Computed values

At the GGA-PBE level, Mg2Cd2ZnS3Se2 (P1) (remark: doubtful: it includes the strain energy of another functional's geometry) shows an E<sub>mix</sub> (ref. Cd<sub>4</sub>ZnS<sub>3</sub>Se<sub>2</sub> and Mg<sub>4</sub>ZnS<sub>3</sub>Se<sub>2</sub>, both Imm2) of 0.365 meV atom⁻¹.